{"formula": "scission of surface-bound CHC(C)O into surface-bound CCO and CH on the Al/Ru termination of RuAl(110)", "xc": "rev-vdW-DF2", "remark": "this method missed its lab check", "activation barrier from the adsorbed reactant [eV]": 0.13}
{"formula": "adsorbed CH3OH splitting into adsorbed CH3 and OH on Mo(110) predosed with 2.3 (EtCp) per nm²", "case": "1.75 nm² cell", "xc": "r2SCAN+rVV10//rev-vdW-DF2", "remark": "the same calculation in rev-vdW-DF2 missed its lab check on clean surfaces' barriers", "activation barrier from the adsorbed reactant [eV]": 1.03, "reverse activation barrier from the separately adsorbed products [eV]": 3.28, "energy of the transition state relative to the gas-phase reactant [eV]": 0.49}
{"formula": "Co(CH2CHCH2)(a) → Co(CH2CHCH)(a) + H(a) on CoSi2(110)-Co/Si", "xc": "rev-vdW-DF2", "remark": "this method missed its lab check; the surface itself rearranges", "activation barrier from the adsorbed reactant [eV]": 0.71}
{"formula": "elementary step Mo(OH)Cl4* + * → MoOCl4* + H* on Mo5Si3(110) with Si termination", "xc": "RPBE//rev-vdW-DF2", "activation barrier from the adsorbed reactant [eV]": 0.87}
{"formula": "cyclo[CH2CH2CH2CH2CH](a) → cyclo[CH2CH2CH2CHCH](a) + H(a) step on a NiAl(100) slab with Al termination", "xc": "optB88-vdW//rev-vdW-DF2", "remark": "the same calculation in rev-vdW-DF2 missed its lab check", "activation barrier from the adsorbed reactant [eV]": 0.91}
{"formula": "decomposition of Al(C2H5)2(CH3O)* to Al(C2H5)2* + CH3O* on D0₂₃-structured (I4/mmm) ZrAl3(110) with Al termination", "xc": "optB88-vdW//rev-vdW-DF2", "remark": "the same calculation in rev-vdW-DF2 missed its lab check; a reactant or product has no intact minimum", "activation barrier from the adsorbed reactant [eV]": 0.54, "energy of the transition state relative to the gas-phase reactant [eV]": -1.55}
{"formula": "reaction Al(acac)I* → Al(acac)* + I* on Al/Cu-terminated θ-CuAl2(101)", "case": "acac: acetylacetonate", "xc": "optB88-vdW//rev-vdW-DF2", "remark": "the same calculation in rev-vdW-DF2 missed its lab check", "activation barrier from the adsorbed reactant [eV]": 0.54}
{"formula": "elementary step (CH3)3CNH2* ⟶ CH3C(CH2)(CH3)NH2* + H* on a Ru(0001) surface precovered with 2,4-dimethylpentadienyl (C7H11) at 1.3 nm⁻²", "case": "1.59 nm² cell, dmpd: 2,4-dimethylpentadienyl", "xc": "rev-vdW-DF2", "remark": "this method missed its lab check on clean surfaces' barriers", "activation barrier from the adsorbed reactant [eV]": 0.66}